Calculated properties

| compound | space group | case | theory | remark | result |
|---|---|---|---|---|---|
| rhombohedral I6 K2 La1 Rb1 | R3, rhombohedral | neutral vacant potassium site (Va_K) (site 1 of 2), 30-atom host supercell | SCAN+rVV10 | - | total magnetic moment per cell 1 Bohr magnetons; largest local magnetic moment (spin contribution) 0.128 Bohr magnetons |
| orthorhombic In3 N1 P2 | Cmc2₁, orthorhombic | (110) slab, 3.8 Å thick film | vdW-DF-C09 | - | EA 3.36 eV |
| IrBiSb | P21/c | (100) surface, 12.2 Å film | hybrid DFT (HSE06) | doubtful: it includes the strain energy of another functional's geometry | specific surface energy 0.94 J m-2 |
| Ta3VB4 | Cm | - | TASK | - | DOS within ~0.4 eV of E_F 0.234 states/eV per atom |
| rhombohedral Hf1 O6 Si1 Sn2 | R3, rhombohedral | neutral vacant hafnium site (Va_Hf), 40-atom host supercell | DFT (LDA) | doubtful: the moment doesn't fit the electron count, so bands are partly filled on this k-mesh | total magnetic moment per cell 1.388 Bohr magnetons; largest local magnetic moment (spin contribution) 0.107 Bohr magnetons |
| orthorhombic Hf4 N2 Si1 | Cmcm, orthorhombic | - | DFT (PBEsol) | - | DOS within ~0.4 eV of E_F 0.371 states/eV per atom |
| cubic Au1 Sn1 Zr6 | Pm3̄, cubic | substitutional indium impurity at the tin site (In_Sn), 1 of 4 replaced | DFT (r2SCAN) | - | substitutional energy 0.53 eV |
| rock-salt CdS | Fm-3m | Ti substituting for Cd, 1 in 27 | PBEsol+DMFT | - | largest persistent d-electron local moment in the paramagnet 0.997 Bohr magnetons; highest instantaneous on-site magnetic moment of the d electrons 1.435 Bohr magnetons |
| orthorhombic Cu5 Ru1 Ti6 | Cmm2, orthorhombic | (010) slab, 13.1 Å thick film | DFT (r2SCAN) | - | ⟨d_NN⟩ 2.509 Å; geometric slab thickness excluding atomic radii 11.00 Å; minimum nearest-neighbour distance 2.336 Å |
| ScAl2N3 | P-6m2 | Co substituting for Al (site 1 of 3), 1 in 12 | hybrid DFT (HSE06) | - | computed maximum bandgap in the neighbourhood of the Fermi energy 2.504 eV; computed energy of the lowest unoccupied state relative to the highest occupied state 2.504 eV; total magnetic moment per cell 2 Bohr magnetons; largest local magnetic moment (spin contribution) 1.788 Bohr magnetons |
| double perovskite Ba₂ZnReO₆ | - | neutral vacant oxygen site (Va_O), 40-atom host supercell | DFT (r2SCAN) | doubtful | largest local magnetic moment (spin contribution) 1.125 Bohr magnetons |
| tetragonal Ag1 Hf1 Zr1 | I4mm, tetragonal | (100) slab, 6.4 Å thick film | TM | doubtful: it includes the strain energy of another functional's geometry | specific surface energy 2.16 J m-2 |
| monoclinic Co4 Ir1 Ru2 | Cm, monoclinic | - | MVS | - | computed band gap 0.00 eV |
| orthorhombic Hf1 Se5 | Cmcm, orthorhombic | - | optB88-vdW | - | V/N 26.9 Å³ per atom |
| Mg4Rh2AuCu | R-3m | Cd substituting for Mg (14-fold site), 1 in 16 | DFT (PBEsol) | - | DOS within ~0.4 eV of E_F 0.383 states/eV per atom |
| orthorhombic Hg2 Te3 Zn1 | Cmc2₁, orthorhombic | - | DFT (r2SCAN) | - | mean nearest-neighbour (NN) distance of mercury for a coordination number of 4 2.846 Å |
| rhombohedral Ag1 Mn1 Se2 | R3m, rhombohedral | - | DFT (PBEsol) | not the ground state | lattice constant a 3.688 Å; lattice parameter c 20.83 Å |
| orthorhombic Ca1 O6 Pb1 Sn2 | Amm2, orthorhombic | neutral antisite lead on the tin sublattice (Pb_Sn), supercell size: 30 atoms, reference: pure elements | DFT (r2SCAN) | - | formation energy E_f 2.67 eV |
| YSeO3F | P21/c | P substituting for O (3-fold site), 1 in 12 | hybrid DFT (HSE06) | - | lattice constant a 6.571 Å; b 8.570 Å; lattice parameter c 7.437 Å; average distance from the dopant site to its nearest neighbor 2.187 Å; relative change in volume per atom 22.49 % |
| Ru2CoNi3Al6 | P3m1 | neutral Ni vacancy (site 1 of 3), 36-atom cell | HISS | - | DOS within ~0.4 eV of E_F 0.285 states/eV per atom |
| monoclinic Ag1 Hg1 Rb1 Te2 | C2/m, monoclinic | (100) slab, 20.6 Å thick film | DFT (PBEsol) | - | specific surface energy 0.18 J m-2 |
| UReB4 | Cmmm | (010) surface, 13.9 Å film | HSEsol | doubtful: it includes the strain energy of another functional's geometry | specific surface energy 3.17 J m-2 |
| tetragonal Cu1 Ga3 Ir4 La2 | P4̄m2, tetragonal | neutral vacant iridium site (Va_Ir) (site 1 of 3), 30-atom host supercell | DFT (r2SCAN) | - | DOS within ~0.4 eV of E_F 0.463 states/eV per atom |
| RhNi3Al4 | P4/mmm | Cu substituting for Ni (site 1 of 2), 1 in 12 | N12 | - | DOS within ~0.4 eV of E_F 0.434 states/eV per atom |
| cubic Fe1 Mg1 Pt1 Rh1 | F4̄3m, cubic | (110) slab, 6.4 Å thick film | PBEsol+DMFT | - | largest persistent d-electron local moment in the paramagnet 2.952 Bohr magnetons; highest instantaneous on-site magnetic moment of the d electrons 3.088 Bohr magnetons |
| monoclinic Fe3 Ni5 Pd3 Pt1 | Pm, monoclinic | neutral antisite nickel on the palladium sublattice (Ni_Pd) (next to 4 Fe, 3 Ni, 3 Pd and 2 Pt), 24-atom host supercell | DFT (r2SCAN) | - | average outward movement of the atoms coordinating the defect site -0.040 Å; maximum atomic displacement in the host lattice 0.068 Å |
| monoclinic ordered Nb₂W₀.₅Mo₀.₅ | P2/m, monoclinic | - | v2-sregTM | - | DOS within ~0.4 eV of E_F 0.935 states/eV per atom |
| orthorhombic Ca2 Ga1 Ir2 | Immm, orthorhombic | - | DFT (r2SCAN) | - | DOS within ~0.4 eV of E_F 0.455 states/eV per atom |
| gurimite (Ba₃V₂O₈) | - | substitutional hydrogen impurity at the oxygen site (H_O) (5-fold site), 1 of 16 replaced | AM05 | doubtful: it includes the strain energy of another functional's geometry | substitutional energy 5.09 eV |
| monoclinic Ge1 Na2 O3 | Cm, monoclinic | neutral vacant sodium site (Va_Na), supercell size: 36 atoms, reference: pure elements | GAM | doubtful: it includes the strain energy of another functional's geometry | formation energy E_f 4.10 eV |
| Fr1 Lu1 S2 | - | (11-20) film, ca. 8 Å thick, in the ordered crystal's own setting, outermost Fr sites occupied by Cs | SG4 | - | EA 1.70 eV |
| triclinic Fe5 Ni1 | P1̄, triclinic | - | DFT (r2SCAN) | - | DOS within ~0.4 eV of E_F 0.584 states/eV per atom; electron spin polarization in an energy window around E_F -55.88 %; G_VRH 74.34 GPa; E_Hill 196.6 GPa; largest local magnetic moment (spin contribution) 2.913 Bohr magnetons; ν_VRH 0.323 |